DFT results

| compound | symmetry | case | theory | heat of solution of Co [eV] | heat of solution of Co at saturation [eV] | change of volume by one atom of Co [Å³] |
|---|---|---|---|---|---|---|
| ordered W₀.₈₇₅Mo₀.₁₂₅ | R3̄m | dilute Co solute | DFT-PBEsol | 1.06 | 1.24 | -3.9 |
| Hf₃C₂N | P3̄m1 | dilute Co solute | DFT-PBEsol | 2.23 | 2.71 | 8.9 |
| ScHf6N8 | Fm-3m | dilute Co solute | DFT-r2SCAN | 1.18 | 1.22 | -5.5 |
| MnP-type palladium monogermanide | Pnma | dilute Co solute | DFT-r2SCAN | -0.02 | 0.19 | -6.7 |
| Mo₃N₂ | R3̄m | dilute Co solute | DFT-r2SCAN | 0.89 | 0.89 | -3.6 |
| Hf₂MoC₃ | P3̄m1 | dilute Co solute | DFT-r2SCAN | 1.56 | 1.56 | 8.9 |
| IrB₂ (iridium diboride) | Pmmn | dilute Co solute | DFT-r2SCAN | -0.34 | 0.24 | -4.9 |
| ScHf2N2 | Immm | dilute Co solute | DFT-r2SCAN | 1.77 | 2.60 | 10.4 |
| Zr₆CN | P3̄1c | dilute Co solute | DFT (LDA) | -0.49 | 0.52 | 5.1 |
| Ta₅NbC₆ | C2/m | dilute Co solute | DFT-PBEsol | 2.29 | 2.29 | -2.9 |
| VB₃ | C2/m | dilute Co solute | DFT-r2SCAN | 0.56 | 1.24 | -1.4 |
| YZrRu₂ | P4/mmm | dilute Co solute | DFT-r2SCAN | 0.31 | 0.39 | -0.6 |